First-principles data

[r²SCAN] Cu3AgIn (C2/m, No. 12): resistivity–mean free path product along the worst axis = 15.1 ×10⁻¹⁶ Ω m²
[r²SCAN] Hf4SnC2Sb (P-6m2, No. 187): resistivity–mean free path product along the worst axis = 35.3 ×10⁻¹⁶ Ω m²
[r²SCAN] CuPtSbS2 (Cmc2_1, No. 36): resistivity–mean free path product along the worst axis = 422 ×10⁻¹⁶ Ω m²
[r²SCAN] ScRu6As4 (P-6m2, No. 187): resistivity–mean free path product along the worst axis = 43.8 ×10⁻¹⁶ Ω m²
[r²SCAN] La3Ni2Sn2 (Immm, No. 71): resistivity–mean free path product along the worst axis = 68.6 ×10⁻¹⁶ Ω m²
[r²SCAN] Hf2Ni3Zn2 (R-3m, No. 166): resistivity–mean free path product along the worst axis = 24.4 ×10⁻¹⁶ Ω m², transport spin polarization = 30 %
[r²SCAN] Sr2Rh4Sn3As (P-4m2, No. 115): resistivity–mean free path product along the worst axis = 54.3 ×10⁻¹⁶ Ω m²
[r²SCAN] La2Ni3AuSb4 (P-4m2, No. 115): resistivity–mean free path product along the worst axis = 33.4 ×10⁻¹⁶ Ω m²
[r²SCAN] BaCo2Ga6Al3 (P6/mmm): resistivity–mean free path product along the worst axis = 46.7 ×10⁻¹⁶ Ω m²
[r²SCAN] CuCoS4 (P2_1/c, No. 14): resistivity–mean free path product along the worst axis = 29.6 ×10⁻¹⁶ Ω m², transport spin polarization = 51 %
[r²SCAN] Sc3Ni4Ga2 (C2/m, No. 12): resistivity–mean free path product along the worst axis = 24.7 ×10⁻¹⁶ Ω m²
[r2SCAN+rVV10] Cs3Ag2CaCl9 (P-3m1): resistivity–mean free path product along the worst axis = 218 ×10⁻¹⁶ Ω m²
[r²SCAN] Hf2AlN (R-3m, No. 166): resistivity–mean free path product along the worst axis = 16.0 ×10⁻¹⁶ Ω m²
[r²SCAN] MnCoGe (P-62m, No. 189): resistivity–mean free path product along the worst axis = 26.1 ×10⁻¹⁶ Ω m², transport spin polarization = 90 %
[r²SCAN] DyZn5 (P6/mmm): resistivity–mean free path product along the worst axis = 15.5 ×10⁻¹⁶ Ω m²
[r²SCAN] Ca2Pd3AuSi4 (P-4m2): resistivity–mean free path product along the worst axis = 15.0 ×10⁻¹⁶ Ω m²
[r²SCAN] Eu3Ga4Ge6 (C2/m): resistivity–mean free path product along the worst axis = 225 ×10⁻¹⁶ Ω m², transport spin polarization = -13 %
[r²SCAN] Hf2Pt3Cu (P4mm, No. 99): resistivity–mean free path product along the worst axis = 25.0 ×10⁻¹⁶ Ω m²
[r²SCAN] Mg2RhIn3 (Pmma, No. 51): resistivity–mean free path product along the worst axis = 26.5 ×10⁻¹⁶ Ω m²
[r²SCAN] Sc3ZrTi2N6 (C2/m, No. 12): resistivity–mean free path product along the worst axis = 11.2 ×10⁻¹⁶ Ω m²
[r²SCAN] La2NiIrGa (P4/nmm, No. 129): resistivity–mean free path product along the worst axis = 46.4 ×10⁻¹⁶ Ω m²
[r²SCAN] ScTiCoRu (P4mm, No. 99): resistivity–mean free path product along the worst axis = 32.3 ×10⁻¹⁶ Ω m²
[r²SCAN] Ca3AgAl3Si2 (P-62m): resistivity–mean free path product along the worst axis = 49.5 ×10⁻¹⁶ Ω m²
[r²SCAN] Y3Pt2Zn3 (P-62m): resistivity–mean free path product along the worst axis = 27.8 ×10⁻¹⁶ Ω m²